formula; space group; functional; result
Y2Mo3Pb4; Immm; r²SCAN; "flat-surface absorptance averaged over the solar spectrum 42 %; localised surface plasmon Q factor (−ε_1/ε_2) for 250 nm light 0.58; optical reflectivity at a wavelength of 250 nm 58 %; T_vis (daylight, 10 nm thick film) 15 %; polarization-dependent reflectance difference (250 nm) 2 points; second-largest principal plasma energy ħω_p as a fraction of the largest 0.91"
PdVS2; P63/mmc; r²SCAN; "flat-surface absorptance averaged over the solar spectrum 56 %; T_vis (daylight, 200 nm thick film) 0.0 %"
MgZrPt2; Fm-3m; r²SCAN; "flat-surface absorptance averaged over the solar spectrum 34 %; localised surface plasmon Q factor (−ε_1/ε_2) for 633 nm light 0.64; optical reflectivity at a wavelength of 633 nm 52 %; T_vis (daylight, 10 nm thick film) 50 %; polarization-dependent reflectance difference (633 nm) 0 points; second-largest principal plasma energy ħω_p as a fraction of the largest 1"
NbTe3; P21/m; r2SCAN+rVV10; "flat-surface absorptance averaged over the solar spectrum 54 %; localised surface plasmon Q factor (−ε_1/ε_2) for 633 nm light 0.00; optical reflectivity at a wavelength of 633 nm 41 %"
Rb2Au3Tl; Pmma; r2SCAN+rVV10; "flat-surface absorptance averaged over the solar spectrum 47 %; localised surface plasmon Q factor (−ε_1/ε_2) for 1064 nm light 0.00; optical reflectivity at a wavelength of 1064 nm 54 %; T_vis (daylight, 10 nm thick film) 28 %; polarization-dependent reflectance difference (1064 nm) 12 points"
RuZnSn4; I4/mcm; r²SCAN; "flat-surface absorptance averaged over the solar spectrum 42 %; localised surface plasmon Q factor (−ε_1/ε_2) for 633 nm light 0.00; optical reflectivity at a wavelength of 633 nm 59 %; T_vis (daylight, 10 nm thick film) 12 %; polarization-dependent reflectance difference (633 nm) 9 points; avg. imaginary dielectric constant from band-to-band transitions (800–2500 nm) 26.2"
ScGeSi; Cmcm; r²SCAN; "flat-surface absorptance averaged over the solar spectrum 37 %; localised surface plasmon Q factor (−ε_1/ε_2) for 633 nm light 0.18; optical reflectivity at a wavelength of 633 nm 57 %; T_vis (daylight, 10 nm thick film) 24 %; polarization-dependent reflectance difference (633 nm) 9 points; avg. imaginary dielectric constant from band-to-band transitions (800–2500 nm) 36.0"
Li4Y3Si4; Immm; r²SCAN; "flat-surface absorptance averaged over the solar spectrum 53 %; localised surface plasmon Q factor (−ε_1/ε_2) for 300 nm light 0.00; optical reflectivity at a wavelength of 300 nm 42 %; T_vis (daylight, 10 nm thick film) 27 %; polarization-dependent reflectance difference (300 nm) 13 points"
NbRu3C; Pm-3m; r²SCAN; "flat-surface absorptance averaged over the solar spectrum 41 %; localised surface plasmon Q factor (−ε_1/ε_2) for 633 nm light 0.00; optical reflectivity at a wavelength of 633 nm 58 %; T_vis (daylight, 10 nm thick film) 8 %"
ZrVP; I4/mmm; r²SCAN; "flat-surface absorptance averaged over the solar spectrum 43 %; localised surface plasmon Q factor (−ε_1/ε_2) for 633 nm light 0.00; optical reflectivity at a wavelength of 633 nm 56 %; T_vis (daylight, 10 nm thick film) 17 %; polarization-dependent reflectance difference (633 nm) 1 points; avg. imaginary dielectric constant from band-to-band transitions (800–2500 nm) 35.5"
CaZnP2; P4/mmm; r²SCAN; "flat-surface absorptance averaged over the solar spectrum 36 %; localised surface plasmon Q factor (−ε_1/ε_2) for 532 nm light 0.47; optical reflectivity at a wavelength of 532 nm 53 %; T_vis (daylight, 10 nm thick film) 36 %"
ThRu2SiC; Cmcm; r²SCAN; "flat-surface absorptance averaged over the solar spectrum 47 %; localised surface plasmon Q factor (−ε_1/ε_2) for 532 nm light 0.00; optical reflectivity at a wavelength of 532 nm 49 %; T_vis (daylight, 10 nm thick film) 23 %; polarization-dependent reflectance difference (532 nm) 11 points; second-largest principal plasma energy ħω_p as a fraction of the largest 0.71"
Zr2In2Pb5C; P-3m1; r²SCAN; "flat-surface absorptance averaged over the solar spectrum 24 %; localised surface plasmon Q factor (−ε_1/ε_2) for 532 nm light 1.00; optical reflectivity at a wavelength of 532 nm 75 %; T_vis (daylight, 10 nm thick film) 14 %"
LiAuSn; P63/mmc; r²SCAN; "flat-surface absorptance averaged over the solar spectrum 30 %; localised surface plasmon Q factor (−ε_1/ε_2) for 633 nm light 0.40; optical reflectivity at a wavelength of 633 nm 66 %; T_vis (daylight, 10 nm thick film) 20 %"
BaPt2Bi2; P21/m; r2SCAN+rVV10; "flat-surface absorptance averaged over the solar spectrum 45 %; volume-normalized absorption cross-section of a small spherical particle in water, averaged over λ = 400–700 nm 19.7 μm² per μm³"
CaIn2Sn2; Cmmm; r²SCAN; "flat-surface absorptance averaged over the solar spectrum 17 %; localised surface plasmon Q factor (−ε_1/ε_2) for 300 nm light 1.50; optical reflectivity at a wavelength of 300 nm 70 %; T_vis (daylight, 10 nm thick film) 17 %"
CaPd; Cmcm; r²SCAN; "flat-surface absorptance averaged over the solar spectrum 43 %; localised surface plasmon Q factor (−ε_1/ε_2) for 800 nm light 0.26; optical reflectivity at a wavelength of 800 nm 63 %; T_vis (daylight, 10 nm thick film) 40 %; polarization-dependent reflectance difference (800 nm) 15 points; second-largest principal plasma energy ħω_p as a fraction of the largest 0.83"
ZrSiTe; P4/nmm; r²SCAN; "flat-surface absorptance averaged over the solar spectrum 58 %; localised surface plasmon Q factor (−ε_1/ε_2) for 633 nm light 0.00; optical reflectivity at a wavelength of 633 nm 36 %; T_vis (daylight, 10 nm thick film) 38 %; polarization-dependent reflectance difference (633 nm) 0 points"
VCrB2; Amm2; r²SCAN; "flat-surface absorptance averaged over the solar spectrum 42 %; localised surface plasmon Q factor (−ε_1/ε_2) for 633 nm light 0.01; optical reflectivity at a wavelength of 633 nm 56 %; polarization-dependent reflectance difference (633 nm) 3 points; second-largest principal plasma energy ħω_p as a fraction of the largest 0.98"
Lu2SbCl2; P-3m1; r2SCAN+rVV10; "flat-surface absorptance averaged over the solar spectrum 64 %; localised surface plasmon Q factor (−ε_1/ε_2) for 633 nm light 0.00; optical reflectivity at a wavelength of 633 nm 23 %"
Pd2TiIn; Fm-3m; r²SCAN; "flat-surface absorptance averaged over the solar spectrum 46 %; localised surface plasmon Q factor (−ε_1/ε_2) for 633 nm light 0.00; optical reflectivity at a wavelength of 633 nm 45 %; T_vis (daylight, 10 nm thick film) 25 %; polarization-dependent reflectance difference (633 nm) 0 points; second-largest principal plasma energy ħω_p as a fraction of the largest 1"
LuPd2Si2; I4/mmm; r²SCAN; "flat-surface absorptance averaged over the solar spectrum 39 %; localised surface plasmon Q factor (−ε_1/ε_2) for 633 nm light 0.45; optical reflectivity at a wavelength of 633 nm 59 %; T_vis (daylight, 10 nm thick film) 40 %; polarization-dependent reflectance difference (633 nm) 19 points; avg. imaginary dielectric constant from band-to-band transitions (800–2500 nm) 27.2"
LiCu4As; Cmcm; r2SCAN+rVV10; "flat-surface absorptance averaged over the solar spectrum 35 %; localised surface plasmon Q factor (−ε_1/ε_2) for 633 nm light 0.32; optical reflectivity at a wavelength of 633 nm 61 %"
Hf3TiN2Cl4; P3m1; r2SCAN+rVV10; "flat-surface absorptance averaged over the solar spectrum 51 %; localised surface plasmon Q factor (−ε_1/ε_2) for 633 nm light 0.00; optical reflectivity at a wavelength of 633 nm 45 %; polarization-dependent reflectance difference (633 nm) 19 points"
BaGe3; I4/mmm; r²SCAN; "flat-surface absorptance averaged over the solar spectrum 38 %; localised surface plasmon Q factor (−ε_1/ε_2) for 633 nm light 0.14; optical reflectivity at a wavelength of 633 nm 60 %; T_vis (daylight, 10 nm thick film) 29 %; polarization-dependent reflectance difference (633 nm) 25 points; second-largest principal plasma energy ħω_p as a fraction of the largest 1"
CaCdPb; P-62m; r²SCAN; "flat-surface absorptance averaged over the solar spectrum 42 %; localised surface plasmon Q factor (−ε_1/ε_2) for 532 nm light 0.15; optical reflectivity at a wavelength of 532 nm 61 %; T_vis (daylight, 10 nm thick film) 16 %; polarization-dependent reflectance difference (532 nm) 8 points; second-largest principal plasma energy ħω_p as a fraction of the largest 1"
Mg2PdCd; Fm-3m; r²SCAN; "flat-surface absorptance averaged over the solar spectrum 23 %; localised surface plasmon Q factor (−ε_1/ε_2) for 633 nm light 0.27; optical reflectivity at a wavelength of 633 nm 59 %; T_vis (daylight, 10 nm thick film) 20 %; polarization-dependent reflectance difference (633 nm) 0 points; second-largest principal plasma energy ħω_p as a fraction of the largest 1"
Y3SnC; Pm-3m; r²SCAN; "flat-surface absorptance averaged over the solar spectrum 56 %; localised surface plasmon Q factor (−ε_1/ε_2) for 532 nm light 0.00; optical reflectivity at a wavelength of 532 nm 42 %; T_vis (daylight, 10 nm thick film) 32 %; polarization-dependent reflectance difference (532 nm) 0 points"
BaAl2; Fd-3m; r²SCAN; "flat-surface absorptance averaged over the solar spectrum 36 %; localised surface plasmon Q factor (−ε_1/ε_2) for 250 nm light 1.06; optical reflectivity at a wavelength of 250 nm 60 %; T_vis (daylight, 10 nm thick film) 24 %; polarization-dependent reflectance difference (250 nm) 0 points"
ScZr3S6; C2/m; r²SCAN; "flat-surface absorptance averaged over the solar spectrum 59 %; T_vis (daylight, 200 nm thick film) 2 %"
SrMg2Cd; Cmcm; r²SCAN; "flat-surface absorptance averaged over the solar spectrum 30 %; localised surface plasmon Q factor (−ε_1/ε_2) for 300 nm light 1.26; optical reflectivity at a wavelength of 300 nm 59 %; T_vis (daylight, 10 nm thick film) 23 %"
Pt2Si; I4/mmm; r²SCAN; "flat-surface absorptance averaged over the solar spectrum 33 %; localised surface plasmon Q factor (−ε_1/ε_2) for 633 nm light 0.36; optical reflectivity at a wavelength of 633 nm 64 %; T_vis (daylight, 10 nm thick film) 27 %; polarization-dependent reflectance difference (633 nm) 21 points; avg. imaginary dielectric constant from band-to-band transitions (800–2500 nm) 14.8"